Calculated properties

Cu<sub>2</sub>ZnSiSe<sub>2</sub>S<sub>2</sub> in P1, temperature: 600, bands: hse06, carriers: holes, doping: 19 by strained cells' levels (r2SCAN, without spin-orbit coupling) -> DP constant for holes 1.3 eV
CaY2Te4 in P2/m by strained cells' levels (r2SCAN, without spin-orbit coupling) -> DP constant for holes 1.8 eV
Li<sub>2</sub>SnS<sub>3</sub> in C2/c by strained cells' levels (r2SCAN, without spin-orbit coupling) -> DP constant for holes 1.5 eV
Ta2Ni3Se8 in Pbam by strained cells' levels (r2SCAN, without spin-orbit coupling) -> DP constant for holes 1.3 eV
chalcopyrite silver aluminum disulfide in I-42d, temperature: 600, bands: hse06, carriers: holes, doping: 19 by strained cells' levels (r2SCAN, without spin-orbit coupling) -> DP constant for holes 1.3 eV
SnSi2Te6 in C2/c, temperature: 600, bands: hse06, carriers: holes, doping: 19 by strained cells' levels (r2SCAN, without spin-orbit coupling) -> DP constant for holes 2.0 eV
CuGa3As2Te2 in P-4m2 by strained cells' levels (r2SCAN, without spin-orbit coupling) -> DP constant for holes 2.4 eV
LiCuAl2Te4 in I-4 by strained cells' levels (r2SCAN, without spin-orbit coupling) -> DP constant for holes 0.8 eV
Mg<sub>2</sub>CdTeSe<sub>2</sub> in Cmc2<sub>1</sub> by strained cells' levels (r2SCAN, without spin-orbit coupling) -> DP constant for holes 1.6 eV
spinel ZnSc<sub>2</sub>S<sub>4</sub> by strained cells' levels (r2SCAN, without spin-orbit coupling) -> DP constant for holes 1.0 eV
AgMg<sub>2</sub>GaS<sub>4</sub> in Pmn2<sub>1</sub>, temperature: 600, bands: hse06, carriers: holes, doping: 19 by strained cells' levels (r2SCAN, without spin-orbit coupling) -> DP constant for holes 1.7 eV
ZrSnO<sub>4</sub> in P2/c, temperature: 900, bands: hse06, carriers: holes, doping: 19 by strained cells' levels (r2SCAN, without spin-orbit coupling) -> DP constant for holes 2.1 eV
Ga<sub>4</sub>GeSb<sub>2</sub>Te in I-42m, temperature: 600, bands: hse06, carriers: holes, doping: 19 by strained cells' levels (r2SCAN, without spin-orbit coupling) -> DP constant for holes 2.0 eV
K2PtO2 in Immm by strained cells' levels (r2SCAN, without spin-orbit coupling) -> DP constant for holes 1.4 eV
Na<sub>3</sub>CuTe<sub>2</sub> in Pnma by strained cells' levels (r2SCAN, without spin-orbit coupling) -> DP constant for holes 2.6 eV
CsCuO2 in Cmcm by strained cells' levels (r2SCAN, without spin-orbit coupling) -> DP constant for holes 1.1 eV
spinel CdAl2S4 in Fd-3m by strained cells' levels (r2SCAN, without spin-orbit coupling) -> DP constant for holes 0.3 eV
silicon(IV) sulfide (SiS<sub>2</sub>) in P2<sub>1</sub>/c by strained cells' levels (r2SCAN, without spin-orbit coupling) -> DP constant for holes 0.8 eV
Hg2Cd2ZnTe5 in I-4m2 by strained cells' levels (r2SCAN, without spin-orbit coupling) -> DP constant for holes 2.6 eV
LaAgOSe in P4/nmm by strained cells' levels (r2SCAN, without spin-orbit coupling) -> DP constant for holes 1.7 eV
RbAuS<sub>3</sub> in C2/c by strained cells' levels (r2SCAN, without spin-orbit coupling) -> DP constant for holes 0.7 eV
Ag<sub>2</sub>Ga<sub>2</sub>Se<sub>3</sub>S in C2 by strained cells' levels (r2SCAN, without spin-orbit coupling) -> DP constant for holes 2.1 eV
BaCu2GeS4 in P3121 by strained cells' levels (r2SCAN, without spin-orbit coupling) -> DP constant for holes 0.8 eV
LuZn3N3 in P63/mmc by strained cells' levels (r2SCAN, without spin-orbit coupling) -> DP constant for holes 2.9 eV
Sr<sub>3</sub>AsP<sub>2</sub> in P-62m by strained cells' levels (r2SCAN, without spin-orbit coupling) -> DP constant for holes 2.5 eV
AgIn3P2Te2 in P-4m2 by strained cells' levels (r2SCAN, without spin-orbit coupling) -> DP constant for holes 2.2 eV
zinc-blende GeSi in F-43m by strained cells' levels (r2SCAN, without spin-orbit coupling) -> DP constant for holes 3.5 eV
RbKTe in P4/nmm by strained cells' levels (r2SCAN, without spin-orbit coupling) -> DP constant for holes 2.2 eV
InGaAsP in R3m by strained cells' levels (r2SCAN, without spin-orbit coupling) -> DP constant for holes 3.3 eV
TaRuSb in F-43m by strained cells' levels (r2SCAN, without spin-orbit coupling) -> DP constant for holes 1.2 eV
ordered Mg<sub>0.75</sub>Cd<sub>0.25</sub>Se in P-43m by strained cells' levels (r2SCAN, without spin-orbit coupling) -> DP constant for holes 1.2 eV
KTiPSe5 in C2/m by strained cells' levels (r2SCAN, without spin-orbit coupling) -> DP constant for holes 0.9 eV